First-principles data

Within rev-vdW-DF2, SiI₂ on Ru/Si-terminated RuSi(110) (CsCl prototype) (remark: some starts fell apart, so it may be short-lived) is found to have a shortest bond from adsorbate I to surface Ru of 2.77 Å, a shortest bond from adsorbate Si to surface Ru of 2.35 Å and a longest I-Si bond length within the adsorbate of 2.91 Å.
Within vdW-DF2, EtI adsorbed on Ru(0001), with a quarter layer of O in hcp hollows (2×2) (adsorbed as the whole molecule, 0.99 per square nanometre) is found to have a shortest bond from adsorbate I to surface Ru of 2.92 Å.